DFT results

IrMoO4 (#65) (at 5 GPa) was studied in DFT (PBE) (remark: not the ground state), where its DOS(E_F) equals 0.362 states/eV per atom, its spin polarisation of the electronic states near the Fermi level equals 23.30 % and its largest on-site spin moment equals 0.588 μ_B.

cubic perovskite SrNbO3 (+1.2% biaxial strain in the (001) plane) was studied in WC (remark: doubtful: the k-mesh, or the interpolation on it, may be too coarse), where its DOS(E_F) equals 0.256 states/eV per atom.

Experimentally, Bi (R-3m) at ambient pressure has a shear modulus of 12 GPa (static). Experimentally, Bi (rhombohedral, R-3m) at ambient pressure has a Young's modulus of 32 GPa. Within RPBE, simple cubic Bi (#221) (at 0.5 GPa) is found to have a DOS(E_F) of 0.577 states/eV per atom, a Fermi-surface average of v_F of 16.57 10⁵ m/s, a Hill shear modulus of 17.52 GPa, a Young's modulus E in the Hill approximation of 46.56 GPa, an elastic constant C11 of 119.0 GPa and an elastic constant C12 of 8.53 GPa.

YGa3N4 (#65) was studied in r2SCAN meta-GGA, where its DOS(E_F) equals 0.009 states/eV per atom.

Within revPBE, LuZrPtAu3 (Cm) is found to have a DOS(E_F) of 0.364 states/eV per atom.

Within DFT (PBEsol), AlW3 (#225) is found to have a DOS(E_F) of 0.841 states/eV per atom.

CoB (Cmcm) (-1.2% uniaxial strain along [100]) was studied in DFT (PBE), where its DOS(E_F) equals 0.339 states/eV per atom, its Fermi-surface average of v_F equals 3.241 10⁵ m/s, its total energy per atom referenced to zero strain equals 0.945 meV per atom and its σ (uniaxial, tension positive) equals -3.099 GPa.

Within DFT (PBEsol), ordered W0.5Mo0.5N (#25) (+3% biaxial strain in the (010) plane) is found to have a DOS(E_F) of 0.566 states/eV per atom and a Fermi-surface average of v_F of 4.946 10⁵ m/s.

Within LAK, Ru (#225) is found to have a DOS(E_F) of 1.123 states/eV per atom and a Fermi-surface average of v_F of 6.640 10⁵ m/s.

RuCoNi (#156) was studied in DFT (PBEsol), where its DOS(E_F) equals 1.483 states/eV per atom, its Fermi-surface average of v_F equals 2.842 10⁵ m/s, its spin polarisation of the electronic states near the Fermi level equals -26.67 % and its largest on-site spin moment equals 1.383 μ_B.

Within DFT (PBEsol), a freestanding sheet of Ti2ZrSe6 is found to have a DOS(E_F) of 0.320 states/eV per atom.

Within vdW-DF-C09, TaNiAl2 (#119) is found to have a DOS(E_F) of 0.755 states/eV per atom and a Fermi-surface average of v_F of 3.300 10⁵ m/s.